First-principles data

Compound & Space group & System & experiment & Theory & Remark & Result \\
\hline
Sr3MgGe2 & Pn-3m & - & - & DFT-LDA & doubtful: it includes the strain energy of another functional's geometry & ΔH_mix relative to Mg2Ge (Fm-3m) and Sr2Ge (Fm-3m) 83.04 meV atom⁻¹ \\
orthorhombic Cd3SeTe2 & Pmm2 & - & - & r²SCAN & - & cell volume per atom 33.0 Å³/atom \\
monoclinic AuKRbAs & P21/m & - & - & r2SCAN+D3(BJ)-ATM & doubtful & direction-averaged optical dielectric constant 6.334; isotropically averaged refractive index n(λ → ∞) 2.517 \\
triclinic Zr2Zn3Cs2S8 & P-1 & - & - & HSE & - & calculated minimum direct band gap 2.915 eV \\
orthorhombic TiK2Cs2Te4 & C222 & - & - & DD-RSH-CAM & - & calculated Eg 3.75 eV \\
rhombohedral WK3O3F3 & R3 & - & - & r2SCAN+D3(BJ) & - & static εr 6.6 \\
tetragonal Sn2BaGe2 & I4/mmm & - & - & PET-OMat-S (machine-learned potential) & - & C44 4.66 GPa; ν_VRH 0.436; longitudinal sound speed in the polycrystalline material 3.062 km/s; transverse elastic wave velocity in the polycrystal 1.034 km/s; θD^el 113.4 K \\
Rb5InC2O6F2 & Pm & - & - & r²SCAN & doubtful & hole effective mass (harmonic mean over directions) 2.020 m_e \\
tetragonal Al3Ir4Ti & I4/mmm & - & - & HSE & doubtful: it relaxed to a cell whose proportions differ from the given one's by over 8% & lowest zone-centre optic mode frequency (negative when imaginary) 110.6 cm⁻¹ \\
CuAu-ordered copper indium disulfide & - & - & CuInS2 (chalcopyrite, I-42d): bulk modulus = 71.1 GPa & GGA-PBEsol & - & B0 76 GPa \\
triclinic MoLuO4Cl & P-1 & ε_biax = +1% in the (001) plane & - & r²SCAN & - & cell volume per atom 16.9 Å³/atom \\
tetragonal CdAuNi2 & P4/mmm & - & - & HSE & - & ΔHf 0.08 eV atom⁻¹ \\
L12 Ni3Mn & Pm-3m & -2% uniaxial strain parallel to [001] & - & r²SCAN & - & lowest zone-centre optic mode frequency (negative when imaginary) 211.2 cm⁻¹ \\
LiK2BiCl6 & R3 & - & - & PBEsol+D3(BJ) & doubtful & cell volume per atom 25.7 Å³/atom \\
Sn2Cd2SeTe3 & Pm & - & - & GGA-PBEsol & - & cell volume per atom 32.4 Å³/atom \\
rhombohedral Al4BP5 & R3m & - & - & r²SCAN & - & ρ 2.409 g/cm3; average distance from each atom to its closest neighbor 2.250 Å; lattice parameter a 3.752 Å; length of lattice vector c 46.40 Å; mean distance between the P site and its first-shell neighbors 2.303 Å \\